Formula	System	Method	Remark	Relative energy with respect to the polar structure [meV per 5-atom cell]
monolayer AlInTe3 in the α-In2Se3 structure with atomic sequence Te–Al–Te–In–Te from bottom to top	relative to the polar form with its fourfold metal at the bottom, AbCaB form (both metals sixfold, middle anion centred), on the polar lattice	HSE06 on r2SCAN+rVV10 geometries	not checked against measurements	380.31